DFT results

At the r2SCAN+rVV10 level, C7H6K3N3O4PbS3 [P2_1/m, no. 11] shows a density of states effective mass for electrons of 2.9 m0, an effective density of states for electrons at room temperature of 1.2e+20 cm^-3, a splitting between the lowest and second-lowest conduction bands of 0.00 eV, a hole effective mass of 4.5 m0, a hole density-of-states effective mass of 6.4 m0 and a N_V (300 K) of 4e+20 cm^-3.
At the r2SCAN+rVV10 level, NaAgGeBr4 [Imma] shows a density of states effective mass for electrons of 0.91 m0, an effective density of states for electrons at room temperature of 2.2e+19 cm^-3, a splitting between the lowest and second-lowest conduction bands of 0.74 eV, a hole effective mass of 1.7 m0, a hole density-of-states effective mass of 2.2 m0 and a N_V (300 K) of 8e+19 cm^-3.
At the r2SCAN+U level, V2GaO5 [C2/c, no. 15] shows a density of states effective mass for electrons of 2.3 m0, an effective density of states for electrons at room temperature of 8.6e+19 cm^-3, a separation between the lowest conduction band and the next one of the same spin of 0.23 eV, a hole effective mass of 3.0 m0, a hole density-of-states effective mass of 5.3 m0 and a N_V (300 K) of 3.1e+20 cm^-3.
According to r2SCAN+rVV10, Ag2Y3KSe6 [C2/m, no. 12] has a density of states effective mass for electrons of 0.85 m0, an effective density of states for electrons at room temperature of 2e+19 cm^-3, a splitting between the lowest and second-lowest conduction bands of 0.23 eV, a hole effective mass of 0.47 m0, a hole density-of-states effective mass of 0.66 m0 and a N_V (300 K) of 1.4e+19 cm^-3.
At the r2SCAN+rVV10 level, MgTe [P4/nmm, no. 129] shows a density of states effective mass for electrons of 0.68 m0, an effective density of states for electrons at room temperature of 1.4e+19 cm^-3, a splitting between the lowest and second-lowest conduction bands of 0.00 eV, a hole effective mass of 0.64 m0, a hole density-of-states effective mass of 0.63 m0 and a N_V (300 K) of 1.3e+19 cm^-3.
At the r2SCAN meta-GGA level, GeSi7O16 [P3_121, no. 152] shows a density of states effective mass for electrons of 0.57 m0, an effective density of states for electrons at room temperature of 1.1e+19 cm^-3, a splitting between the lowest and second-lowest conduction bands of 1.01 eV, a hole effective mass of 15 m0, a hole density-of-states effective mass of 12 m0 and a N_V (300 K) of 1.1e+21 cm^-3.
According to r2SCAN+rVV10, C12H8O2N4 [C2/m] has a density of states effective mass for electrons of 3.7 m0, an effective density of states for electrons at room temperature of 1.8e+20 cm^-3, a splitting between the lowest and second-lowest conduction bands of 2.10 eV, a hole effective mass of 2.7 m0, a hole density-of-states effective mass of 2.9 m0 and a N_V (300 K) of 1.2e+20 cm^-3.
According to r2SCAN+U, FeCs4O4 [P2_1/c, no. 14] has a density of states effective mass for electrons of 14 m0, an effective density of states for electrons at room temperature of 1.3e+21 cm^-3, a separation between the lowest conduction band and the next one of the same spin of 0.00 eV, a hole density-of-states effective mass of 16 m0, a N_V (300 K) of 1.7e+21 cm^-3 and a spacing between the uppermost valence band and the next one of like spin of 0.00 eV.
According to r2SCAN+rVV10, CsPd2S3 [R-3m] has a density of states effective mass for electrons of 1.2 m0, an effective density of states for electrons at room temperature of 3.5e+19 cm^-3, a splitting between the lowest and second-lowest conduction bands of 0.62 eV, a hole effective mass of 3.2 m0, a hole density-of-states effective mass of 11 m0 and a N_V (300 K) of 9.3e+20 cm^-3.
According to r2SCAN meta-GGA, Al4CdO7 [C2/c, no. 15] has a density of states effective mass for electrons of 0.42 m0, an effective density of states for electrons at room temperature of 6.9e+18 cm^-3, a splitting between the lowest and second-lowest conduction bands of 2.36 eV, a hole effective mass of 2.2 m0, a hole density-of-states effective mass of 6.7 m0 and a N_V (300 K) of 4.3e+20 cm^-3.
At the r2SCAN meta-GGA level, Rb2NaRhH6 [P-3m1] shows a density of states effective mass for electrons of 2.3 m0, an effective density of states for electrons at room temperature of 8.6e+19 cm^-3, a splitting between the lowest and second-lowest conduction bands of 0.49 eV, a hole effective mass of 44 m0, a hole density-of-states effective mass of 40 m0 and a N_V (300 K) of 6.3e+21 cm^-3.
According to r2SCAN meta-GGA, BaVO6I [P1, no. 1] has a density of states effective mass for electrons of 4.5 m0, an effective density of states for electrons at room temperature of 2.4e+20 cm^-3, a splitting between the lowest and second-lowest conduction bands of 0.61 eV, a hole effective mass of 4.3 m0, a hole density-of-states effective mass of 9.2 m0 and a N_V (300 K) of 7e+20 cm^-3.